First-principles data

At the r2SCAN meta-GGA level, the recoil ejection of Br from the surface of initially bare Mo(110), then modified (added Br: 3.6 per nm²) (kick along the outward normal to the Br atom, which has 3 Br-Mo bonds to the surface and is outermost, 0.84 nm² cell at 0 K) shows a mean length of its Br-Mo bonds to the surface (before the kick) of 2.71 Å, a Bader charge of the kicked Br (before the kick) of -0.54 e and a mean Bader charge of the Mo bonded to it (before the kick) of 0.09 e.